DFT results

r2SCAN meta-GGA predicts that the (101) surface of Ru2MgO6 (space group #136) (O termination above RuO) has a work function of 6.4 eV. r2SCAN meta-GGA predicts that the (100) surface of IrSnCuS4 (space group #74) (S termination above CuIrS2) has a work function of 6.0 eV. r2SCAN meta-GGA predicts that the (100) surface of AgCu4Dy (space group #216) (half a layer of Ag termination above 2 Cu) has a work function of 4.3 eV. r2SCAN meta-GGA predicts that the (111) surface of IrNi7 (space group #225) (Ni3Ir termination above 4 Ni) has a work function of 5.1 eV. r2SCAN meta-GGA predicts that the (110) surface of Pd3Ga7 (space group Im-3m) (ending in Ga over Pd) has a work function of 4.3 eV. r2SCAN meta-GGA predicts that the (113) surface of Sn4CuPtLa2 (space group #38) (half a layer of Cu termination above Sn) has a work function of 3.8 eV. r2SCAN meta-GGA predicts that the (110) surface of PbAu2Ca2 (space group #127) (half a layer of Ca termination above Au) has a work function of 3.1 eV. r2SCAN meta-GGA predicts that the (011) surface of Sn2AlGaSr3 (space group #44) (Sr termination above Sr, Sn and Ga) has a work function of 2.9 eV. r2SCAN meta-GGA gives the (110) surface of A15 AuV3 (V termination above V and V) a work function of 3.8 eV. r2SCAN meta-GGA predicts that the (103) surface of In2CuAsS2 (space group #119) (half a layer of In termination above S) has a work function of 5.3 eV. r2SCAN meta-GGA predicts that the (110) surface of Al18Ti2Mg3 (space group #227) (1.5 Al (out of 5 Al) termination above half a layer of MgTi, 2 Al, 3.5 Al (out of 5 Al) and Mg2TiAl4) has a work function of 4.3 eV. r2SCAN meta-GGA predicts that the (001) surface of Pt3MnCa2Ge4 (space group #115) (Ca termination above Ge) has a work function of 2.5 eV. r2SCAN meta-GGA gives the (001) surface of AlTi3O (space group #63) (TiAl termination above Ti) a work function of 4.1 eV. r2SCAN meta-GGA gives the (001) surface of LiIrB (space group Fddd) (ending in 2 Li over Ir) a work function of 3.4 eV. r2SCAN meta-GGA predicts that the (0001) surface of SrCa3Mg8 (space group R3m) (ending in half a plane of Sr over Mg) has a work function of 2.9 eV. r2SCAN meta-GGA gives the (001) surface of umangite (Cu3Se2) (Se termination above Cu) a work function of 5.2 eV. r2SCAN meta-GGA predicts that the (111) surface of B1 HoSe (Se termination above Ho) has a work function of 4.9 eV. r2SCAN meta-GGA predicts that the (001) surface of AlHo2 (space group #62) (Ho termination above Al) has a work function of 2.9 eV. r2SCAN meta-GGA predicts that the (011) surface of Pd3Y4Si (space group #25) (Y termination above Pd and Si) has a work function of 3.3 eV. r2SCAN meta-GGA gives the (010) surface of ZrSc4N5 (space group #71) (ZrSc4N5 termination above ZrSc4N5) a work function of 2.4 eV. r2SCAN meta-GGA predicts that the (101) surface of Au2SrO4 (space group #88) (half a layer of Au termination above Sr) has a work function of 5.0 eV. r2SCAN+rVV10 gives the (001) surface of SnLa6P4 (space group #63) (half a layer of LaSn termination above La) a work function of 3.2 eV. r2SCAN meta-GGA gives the (01-12) surface of Fe3CoSi4 (space group R3) (ending in half a plane of Si over FeSi and Co) a work function of 4.7 eV. r2SCAN meta-GGA predicts that the (110) surface of NbO (space group #221) (half a layer of Nb2O2 termination above NbO) has a work function of 2.5 eV. r2SCAN meta-GGA predicts that the (111) surface of L12 GaFe3 (GaFe3 termination above GaFe3) has a work function of 4.7 eV. r2SCAN meta-GGA gives the (010) surface of PtP2O6 (space group #53) (half a layer of Pt termination above 2 O) a work function of 7.8 eV. r2SCAN meta-GGA gives the (0001) surface of YbKS2 (space group #166) (half a layer of K termination above S) a work function of 1.7 eV. r2SCAN meta-GGA gives the (001) surface of CaRhBN (space group P4/nmm) (ending in CaN over B) a work function of 2.8 eV. r2SCAN meta-GGA predicts that the (110) surface of Ni2BaSi2 (space group #63) (2 Si termination above BaNi2) has a work function of 4.2 eV. r2SCAN meta-GGA predicts that the (10-11) surface of Co11Y3B4 (space group #191) (Co termination above YCo3B) has a work function of 4.1 eV. r2SCAN meta-GGA gives the (001) surface of PtV (space group #123) (Pt termination above V) a work function of 4.7 eV. r2SCAN meta-GGA gives the (31-2) surface of NiV4S8 (space group C2/m) (ending in S over S and 2 V) a work function of 5.5 eV.